formula, space group, system, method, remark, result
B-for-Ti substitution in amorphous TiSi, -, "mean across local environments, one per site", RPBE on r²SCAN geometries, not checked against measurements; a learned potential made the glass; some hops differ from the host atom's; only 2 sites gave a value; sites were chosen for an easy hop of the host's atom, "E_b(solute–V_Ti), neighbouring pair, positive for attraction 0.40 eV; activation energy of the vacancy hop relative to that of Ti itself (difference in barriers minus vacancy binding) -0.17 eV"
an extra Fe atom in organosilicate glass (SiCOH) with two methyl groups to three Si, -, "charge -1, mean over cells' lowest sites", r2SCAN, this method missed its lab check; the glass is a bond-switching model, shortest Fe–X distance (X = any atom) 1.74 Å
one Ca atom on free-standing graphene with a divacancy whose 4 rim atoms are replaced by N and O in turn, -, -, RPBE on r²SCAN+rVV10 geometries, the same calculation in r2SCAN+rVV10 missed its lab check, "binding strength at the deepest site, measured from the isolated atom (positive if bound) 3.08 eV; penetration transition-state energy vs. free atom -1.75 eV; ΔE_min (ref. adatom on pristine sheet) -2.72 eV; E_TS for penetration vs. adatom on the pristine sheet -1.40 eV"
amorphous In-Ga-Zn-O (In:Ga:Zn = 3:2:1), -, "Zn atom (bonded to 4 O; to 5 O without the defect; 3.80 Å from the defect) at an O vacancy holding one H (charge -1; as H on metal; the missing O was bonded to 1 In, 2 Ga and 1 Zn; nearest metals Ga at 1.8 Å, Ga at 2.2 Å, In at 2.5 Å, Ga at 3.0 Å and Zn at 3.2 Å)", r2SCAN, "such values missed their lab check; a learned potential made the glass; it may ionize in a larger cell; metals trap two of the electrons, and in HSE06 such forms are almost never as stable as charge +1; includes a lasting rearrangement of the glass; the sign means little, as η is near 1", ⁶⁷Zn quadrupolar coupling constant C_Q 21.9 MHz; quadrupole asymmetry parameter η 0.93
decomposition of adsorbed RhCl(PF3)2 to adsorbed RhCl(PF3) and adsorbed PF3 on Rh(211) with 5.6 preadsorbed Al atoms per nm², -, slab area 1.78 × 10⁻¹⁴ cm² per cell, harmonic transition-state theory on rev-vdW-DF2, "this method missed its lab check on clean surfaces' barriers; may be too fast, as any rise to the separated fragments isn't counted", reactive sticking coefficient at 300 °C (log10) 0.0
"V-doped InGaZnO4 (R3m, 11.1% of Ga sites substituted, 1.4×10²¹ cm⁻³)", -, "crystal with separate Ga and Zn layers, neutral dopants in a periodic supercell, undoped r2SCAN lattice parameters, C_s site symmetry, without SOC", r2SCAN, "not checked against measurements; another form is close in energy, and other methods may prefer it", "mean energy of the majority-spin V d level in the conduction band above the valence band edge 3.32 eV; bottom of the majority-spin V d level in the conduction band, above the valence band edge 3.14 eV; top of the spin-majority V d-derived band in the CB, measured from the VBM 3.39 eV; filling of the majority-spin V d level in the conduction band 0.0 %; localization on V of the majority-spin V d level in the CB 76 %"
thermal ALD of Pt on Pt(111) with a Pt(CH3)3Cp half-cycle then a N2O half-cycle, -, "doses: 10 Pa for 2 s then 100 Pa for 10 s, with 5 s purges", a mean-field microkinetic model on RPBE//rev-vdW-DF2 (worse than guessing on published processes), "this model missed its lab check; the precursor already loosens a ligand as it lands; the model has no sink for the precursor's carbon, so any that stays limits growth; no growth of Pt; that may be false, as this functional puts deposition too far uphill", net Pt deposition per ALD cycle at 100 °C 0.00 atoms/nm²; net Pt deposition per ALD cycle at 200 °C 0.00 atoms/nm²; net Pt deposition per ALD cycle at 300 °C 0.00 atoms/nm²; net Pt deposition per ALD cycle at 400 °C 0.00 atoms/nm²
amorphous gallium zinc oxide with an atomic Ga:Zn ratio of 1:1, -, "H atom (neighbours Zn at 1.74 Å (which has 3 O), Zn at 1.79 Å (4 O); nearest O at 2.54 and 2.56 Å) at interstitial H (charge -1; as H on metal; nearest metals Zn at 1.7 Å, Zn at 1.8 Å, Zn at 2.3 Å, Zn at 2.4 Å and Zn at 2.7 Å)", LAK on r²SCAN geometries, "such values missed their lab check, which had only other elements; a learned potential made the glass; usually not the lowest form at this charge; includes a lasting rearrangement of the glass", C_Q(²H) 0.036 MHz; quadrupole asymmetry parameter η 0.48
Cu, Fm-3m, "randomly placed Zn atoms on Cu sites, 5.8 per 100 lattice sites", PBEsol, -, calculated density 9.26 g/cc; relative volume difference from the pristine crystal with the same number of sites (uncertain by 0.5 percentage points or more) 1.4 %
Ge (Fd-3m) with Be on 1.56% of the Ge sites (6.8×10²⁰ cm⁻³), -, "periodic array of neutral dopants, at the undoped r2SCAN lattice, no spin-orbit coupling, conduction band edge taken at L", TASK on r²SCAN geometries, not checked against measurements, "VBM position above E_F in the charged, jellium-compensated undoped cell with the same hole count 0.539 eV"
the reaction AlH(CH3)Cl* → AlHCl* + CH3* on Al-terminated Ni2Al3(10-11), -, -, harmonic transition-state theory on optB88-vdW//rev-vdW-DF2, the same calculation in rev-vdW-DF2 missed its lab check on barriers, log10 of the rate constant of the forward reaction in s⁻¹ at 200 °C 3.7; log10 of the rate constant of the forward reaction in s⁻¹ at 300 °C 5.2; log10 of the rate constant of the forward reaction in s⁻¹ at 400 °C 6.3; log10 of the backward rate constant in site⁻¹ s⁻¹ at 300 °C and unit coverages 5.7; reactive sticking coefficient at 300 °C (log10) 0.0
amorphous Al2O3/amorphous SiO2 heterostructure, -, O atom (bonded to 3 Al at 1.71 to 1.84 Å; 2.3 Å from the defect's centre; 2.8 Å into the amorphous Al2O3 from the interface) at an O vacancy (charge +2; 2.6 Å into the amorphous Al2O3 from the interface) in a stack, HSE06 ΔSCF, atoms' shifts narrowly missed their lab check; one small model of the interface; not converged with the cell's size, ΔE_B(O 1s) referenced to the average line position inside the a-Al2O3 layer without the defect 2.96 eV
a shorted capacitor of tetragonal (P4mm) PbTiO3 (001) between Ru-ended RuAl(001) electrodes, -, "16 cation planes thick, ending in TiO2 below and PbO above, CsCl-type RuAl strained to fit the film, abrupt single-domain model, polarized toward the top interface, at the interface that the polarization points away from", r²SCAN+rVV10, not checked against measurements; the electrode is strained by up to 8.0%, "areal density of contacts between oxygen in the film and ruthenium in the electrode 13.3 per nm²; shortest O(film)–Ru(electrode) distance 2.02 Å; avg. contact length, film O to electrode Ru 2.02 Å; areal density of contacts between titanium in the film and ruthenium in the electrode 26.6 per nm²; shortest Ti(film)–Ru(electrode) distance 3.05 Å; avg. contact length, film Ti to electrode Ru 3.05 Å"
amorphous In-Ga oxide (In:Ga = 1:1), -, "O atom (bonded to 1 In and 2 Ga; 3.81 Å from the defect) at interstitial H (charge -1; as a hydroxyl; nearest metals Ga at 2.3 Å, Ga at 2.5 Å, In at 2.5 Å, In at 3.2 Å and In at 3.2 Å)", HSE06 on r²SCAN geometries, "such values missed their lab check; a learned potential made the glass; metals trap two of the electrons, and in HSE06 such forms are almost never as stable as charge +1; includes a lasting rearrangement of the glass", ¹⁷O quadrupolar coupling constant C_Q 6.03 MHz
AlN(0001) with 75% OH and 25% H2O on the top-layer Al sites, -, "Si atom (in ClH2Si; bonded to 2 H and Cl, and to O of the surface) of reacted SiH2Cl2 (split into ClH2Si (on O) and Cl (with no bond to the surface)), at a coverage of 1.00/nm²", r²SCAN on r²SCAN+rVV10 geometries, "the slab has an unscreened polarization field; the surface is metastable, as it has a lower form; other products may be lower", "Si Bader charge (ground state) 2.85 e; net Bader charge of the core-ionized silicon atom, core-hole charge included 2.30 e; core-hole-induced increase in the adsorbate's Bader electron count (overestimates CT) 0.27"
"initially bare Al(110), then modified (added Cl: 8.9 per nm²)", -, "recoil ejection of AlCl2 from the surface, kick along the outward normal to the group AlCl2 as a whole, which has 2 Al-Cl bonds to the surface and whose Al lies 1.66 Å below the highest atom, 0.90 nm² cell at 0 K", r²SCAN molecular dynamics, not checked against measurements, est. post-escape outward K.E. of AlCl3 (recoil energy 3.329 eV) 0.29 eV; est. post-escape outward K.E. of AlCl3 (recoil energy 3.782 eV) 0.62 eV; est. post-escape outward K.E. of AlCl3 (recoil energy 4.883 eV) 0.91 eV; est. post-escape outward K.E. of AlCl3 (recoil energy 5.626 eV) 1.08 eV